Simulation summary

When Cl_O in amorphous Ga-Zn oxide (Ga:Zn = 1:5) (E_F at CBM, vs. ½Cl2 and ½O2, original O-site coordination: 1 Ga (1.84 Å) + 3 Zn (1.96, 2.06, 2.15 Å)) is calculated with HSE06 (relaxed in HSE06) (remark: a learned potential made the glass; not checked against measurements; one site in one model), the formation energy (charge +1) is 2.07 eV. When (N2)_i in a-InGaZnO4 (270 K/ps quench) (at a void-edge site hosting molecular N2 at q = 0, neither N coordinated to a metal, E_F = E_C, N2 gas reference) is calculated with HISS (remark: a learned potential made the glass; not checked against measurements; without dispersion; one site in one model), the formation energy (charge 0) is 0.87 eV. We ran HISS on an O vacancy holding two H in amorphous Ga-Zn oxide (Ga:Zn = 1:2) (mean over sites, Fermi level at the conduction band minimum, against ½O2 and ½H2) (remark: a learned potential made the glass; not checked against measurements) and found that its formation energy (charge +2) is 4.66 eV and its formation energy (charge 0) is 3.84 eV. When F_O in amorphous In-Ga oxide (In:Ga = 1:2) (at an O site with original Ga–O bond lengths of 1.88, 1.91 and 1.95 Å, E_F at the CBM, referenced to ½F2 and ½O2) is calculated with r2SCAN meta-GGA (remark: a learned potential made the glass; not checked against measurements; one site in one model), the formation energy (charge +1) is -0.64 eV. We ran rev-vdW-DF2 on Mo(NH)(OH)Cl adsorbed on Mo/N-terminated β-Mo2N(001) (remark: this method missed its lab check) and found that its formation energy (against Mo(s), HCl(g), NH3(g), H2O(g) and H2(g)) is -2.96 eV. We ran r²SCAN+rVV10//rev-vdW-DF2 on SiBr2CH3 adsorbed on the Mo (110) facet (remark: the same calculation in rev-vdW-DF2 missed its lab check; some starts fell apart, so it may be short-lived) and found that its formation energy (against CH4(g), SiH4(g), HBr(g) and H2(g)) is -2.30 eV. We ran rev-vdW-DF2 on OH* on Si-terminated t-MoSi2(112) (remark: this method missed its lab check) and found that its formation energy (against H2O(g) and H2(g)) is -1.34 eV. We ran optB88-vdW//rev-vdW-DF2 on Si* on Al/Co-terminated CoAl(110) (remark: the same calculation in rev-vdW-DF2 missed its lab check) and found that its formation energy (against SiH4(g) and H2(g)) is -0.63 eV. We ran optB88-vdW//rev-vdW-DF2 on CH2CH(O)CHCH adsorbed on the Ir (111) facet (remark: the same calculation in rev-vdW-DF2 missed its lab check) and found that its formation energy (against CH4(g), H2O(g) and H2(g)) is 3.84 eV. We ran RPBE//rev-vdW-DF2 on CH2CCH adspecies on the Si termination of CoSi2(111) (remark: the same calculation in rev-vdW-DF2 missed its lab check) and found that its formation energy (against CH4(g) and H2(g)) is 4.45 eV. We ran RPBE//rev-vdW-DF2 on CHCHCHCC adsorbed on the Cu (111) facet (remark: the same calculation in rev-vdW-DF2 missed its lab check) and found that its formation energy (against CH4(g) and H2(g)) is 9.34 eV. When substitutional N at the O site in a-InGaZnO with In:Ga:Zn = 5:1:3 (mean over sites, E_F = E_CBM, vs. ½N2 and ½O2) is calculated with HSE06 hybrid DFT (remark: a learned potential made the glass; not checked against measurements, and a related check on crystals missed; a single hole may be bound too weakly), the formation energy (charge 0) is 4.72 eV. We ran optB88-vdW//rev-vdW-DF2 on CH3CH(CH3)NCCH3 adsorbed on the Ni/Si-terminated NiSi(111) surface (remark: the same calculation in rev-vdW-DF2 missed its lab check) and found that its formation energy (against CH4(g), NH3(g) and H2(g)) is 2.74 eV. We ran optB88-vdW//rev-vdW-DF2 on WO(OH) adsorbed on the W (110) facet (remark: the same calculation in rev-vdW-DF2 missed its lab check) and found that its formation energy (against W(s), H2O(g) and H2(g)) is -2.32 eV. We ran RPBE//rev-vdW-DF2 on CCHCHC adsorbed on Ru(0001) (remark: the same calculation in rev-vdW-DF2 missed its lab check) and found that its formation energy (against CH4(g) and H2(g)) is 4.80 eV. We ran r²SCAN+rVV10//rev-vdW-DF2 on Ru(CH3NC(CH3)NCH2)(Me-amd)(CO)2 adsorbed on Ru/Si-terminated CsCl-type RuSi(110) (Me-amd: N,N'-dimethylacetamidinate) (remark: the same calculation in rev-vdW-DF2 missed its lab check; some starts fell apart, so it may be short-lived) and found that its formation energy (against Ru(s), CH4(g), NH3(g), H2O(g) and H2(g)) is 12.19 eV. We ran DD-PBE0 on substitutional N at the O site in a-InGaZnO with In:Ga:Zn = 1:3:2 (O site with nearest neighbors before doping at 1.86, 1.87, 2.19 Å (Ga) and 2.30 Å (In), E_C − E_F = 0, energies referred to ½N2 and ½O2) (remark: a learned potential made the glass; not checked against measurements, and a related check on crystals missed; a single hole may be bound too weakly; one site in one model) and found that its formation energy (charge 0) is 4.97 eV. We ran DD-PBE0 on interstitial Cl in amorphous In-Ga-Zn oxide (In:Ga:Zn = 1:1:4) (at a site where it rests at charge -1 as a chloride ion, with Cl bonded to Zn at 2.38 Å, Zn at 2.83 Å, Fermi level at the conduction band minimum, against ½Cl2) (remark: a learned potential made the glass; not checked against measurements; one site in one model) and found that its formation energy (charge -1) is -1.90 eV. When a neutral vacant W site in ditungsten carbide (P-31m) (Δμ_i ≤ 0 and vacancy E_f ≥ 0 as the only bounds on the rich limits, no limits from other compounds) is calculated with PBEsol on r²SCAN geometries (remark: not checked against measurements), the formation energy (W-rich) is 1.87 eV and the formation energy (C-rich) is 1.76 eV. When CH3CHC(O)CHCHCHCH adsorbed on Rh(111) is calculated with optB88-vdW//rev-vdW-DF2 (remark: the same calculation in rev-vdW-DF2 missed its lab check), the formation energy (against CH4(g), H2O(g) and H2(g)) is 5.55 eV. When an intact N2 molecule in the interstitial space of amorphous In–Ga–Zn oxide (In/Ga/Zn = 5/1/6) (located by a void, where at net charge 0 it sits as N2 in molecular form, one N free of metal bonds and the other forming a 2.57 Å In–N bond, electron chemical potential at the CBM, referred to gaseous N2) is calculated with r2SCAN meta-GGA (remark: a learned potential made the glass; not checked against measurements; without dispersion; one site in one model), the formation energy (charge 0) is 1.08 eV. When F interstitial defect in amorphous Ga2O3 (site occupied as fluoride at defect charge -1, F shared by two Ga cations 1.92 and 1.92 Å away, electron chemical potential at the CBM, ½F2 reference state) is calculated with HSE06 (relaxed in HSE06) (remark: a learned potential made the glass; not checked against measurements; one site in one model), the formation energy (charge -1) is -3.64 eV. We ran rev-vdW-DF2 on CH3N(C)CH2CNC adsorbed on the Co (0001) facet (remark: this method missed its lab check) and found that its formation energy (against CH4(g), NH3(g) and H2(g)) is 6.67 eV. We ran rev-vdW-DF2 on SiN(C(CH3)(NCH3))(CH3) adsorbed on Si-terminated MnP-type RhSi(011) (axes b < a < c) (remark: this method missed its lab check) and found that its formation energy (against CH4(g), NH3(g), SiH4(g) and H2(g)) is 1.91 eV. We ran HSE06 hybrid DFT on F on O's site in amorphous Ga-Zn oxide (Ga:Zn = 2:1) (at an O site originally bonded to Ga at 1.82 Å, Ga at 1.84 Å, Zn at 1.95 Å, Fermi level at the conduction band minimum, against ½F2 and ½O2) (remark: a learned potential made the glass; not checked against measurements; one site in one model; includes a lasting rearrangement of the glass) and found that its formation energy (charge +1) is -0.25 eV and its formation energy (charge -1) is 0.47 eV. When O* on Al/Ir-terminated IrAl(110) is calculated with RPBE//rev-vdW-DF2 (remark: the same calculation in rev-vdW-DF2 missed its lab check), the formation energy (against H2O(g) and H2(g)) is 0.08 eV. When an O vacancy near the interface of amorphous HfO2 on monolayer WSe2 (molecular O2 reference state, Fermi level at E_v of the WSe2 monolayer, site bonded to 4 Hf lying 3.5 Å into amorphous HfO2 from interface 2) is calculated with HISS (remark: one site in one model; not checked against measurements), the formation energy (charge 0) is 6.33 eV. We ran r2SCAN meta-GGA on the C interstitial near the SiO2/4H-SiC(1-100) interface (0.2 Å into the 4H-SiC from interface 1, bonded to 1 C + 1 O at charge +2, bonded to 1 C + 1 O + 1 Si at charge -4, Fermi level at the VBM of 4H-SiC, against graphite) (remark: one site in one model; includes a wider rearrangement of the stack; not converged with the cell's size; an unsure charge correction; its depth differs with its charge; not checked against measurements) and found that its formation energy (charge -3) is 6.66 eV and its formation energy (charge -4) is 9.63 eV. When Ta(HF)NF_ad on N-term. ε-TaN(10-11) is calculated with rev-vdW-DF2 (remark: this method missed its lab check), the formation energy (against Ta(s), HF(g), NH3(g) and H2(g)) is -3.68 eV. When Ru(C2H4)Cl3 adspecies on the Al termination of RuAl(100) is calculated with RPBE//rev-vdW-DF2 (remark: the same calculation in rev-vdW-DF2 missed its lab check; the program warned about an electronic state), the formation energy (against Ru(s), CH4(g), HCl(g) and H2(g)) is -1.27 eV. When N_O in amorphous Ga-Zn oxide (Ga:Zn = 5:1) (at an O site with original Ga–O bond lengths of 1.84, 1.92 and 1.96 Å, E_F at the CBM, referenced to ½N2 and ½O2) is calculated with HISS (remark: a learned potential made the glass; not checked against measurements, and a related check on crystals missed; a single hole may be bound too weakly; one site in one model), the formation energy (charge 0) is 4.77 eV. When a neutral vacant N site in niobium nitride (P-6m2) (Δμ_i ≤ 0 and vacancy E_f ≥ 0 as the only bounds on the rich limits, no limits from other compounds) is calculated with PBEsol on r²SCAN geometries (remark: not checked against measurements), the formation energy (Nb-rich) is 1.97 eV and the formation energy (N-rich) is 4.64 eV.